compound & space group & theory & theoretical direct band gap [eV] \\
\hline
orthorhombic SrSc$_2$S$_3$O & Cmc2$_1$, No. 36 & DD-RSH-CAM & 2.484 \\